crystal; system; method; remark; log10 of the zero-point-corrected forward rate per second (at 125 °C); log10 of the zero-point-corrected forward rate per second (at 400 °C); log10 of the zero-point-corrected reverse rate per second (at 125 °C); log10 of the zero-point-corrected reverse rate per second (at 400 °C)
model 2 of the SiO2/Si(001) interface; Si dangling bond (backed by three Si, a model of the Pb1 centre) near the interface, 1.1 Å into the Si from interface 2, total charge -1, reaction: Si-H + H in a bond of the channel → bare Si + H2; r2SCAN + transition-state theory with a kT/h prefactor; "one path at one site in one model; the bonds that change differ from those named; the same calculation in HSE06 missed its lab check"; 6.5; 9.4; 5.8; 8.9